Computed values

Task: estimate the RPBE//r2SCAN+rVV10 result for the etch step (*O)3SiF + CF4(g) → (*O)2SiF2 + *OCF3 (CF4 breaking the Si-O back bond) on a-SiO2 with F at an areal density of 4.1 × 10¹⁴ cm⁻² (at the Si that starts bonded to F at 1.56, O at 1.61, O at 1.62 and O at 1.64 Å, whose 1.64 Å bond breaks, 1.45 nm² cell) (remark: r2SCAN+rVV10 missed its lab check on barriers; one patch of a glass that a learned potential made; one site of one small amorphous model; the surface is metastable, as it has a lower form).
Answer: activation barrier (from the adsorbed state) 3.61 eV, transition-state energy (relative to the separated reactants) 3.84 eV, reverse barrier 4.70 eV and overall barrier (largest rise from any state to a later one) 3.84 eV

Q: What does HSE06-D3(BJ)//r2SCAN+rVV10 with a ωB97M-V cluster correction give for the etch step (*Ge)(*GeH)Ge(OH)2 + H2O(g) → (*Ge)Ge(OH)3 + *GeH2 (H2O breaking the Ge-Ge chain bond; once the site has reacted with 1 H2O) on (110) surface of germanium with every outermost atom terminated by a single hydrogen atom (1.36 nm² cell) (remark: r2SCAN+rVV10 missed its lab check on barriers)?
A: The activation barrier (from the adsorbed state) is 1.84 eV, the transition-state energy (relative to the separated reactants) is 1.40 eV and the reverse barrier is 0.99 eV.